{"compound": "uncovered Ru(0001) surface", "system": "reaction RuCp2 → Ru(C5H5)* + C5H5* (dissociative adsorption), A = 1.01 nm² per surface cell", "method": "rev-vdW-DF2//r2SCAN+rVV10", "remark": "not checked against measurements", "energy of reaction, from isolated reactants to product [eV]": -2.98, "reaction energy at the most stable site found, from separated reactants to product [eV]": -3.22}